| Formula | Symmetry | Case | Theory | Result |
|---|---|---|---|---|
| K2BaS2 | I4/mmm | - | PBEsol | volume per atom 28.8 Å³ per atom |
| LaSrPSe | R3m | +1.6% biaxial strain in (0001), no Poisson relaxation | MS2 | strain energy Es 6.051 meV per atom; average in-plane stress (tensile positive) 2.066 GPa |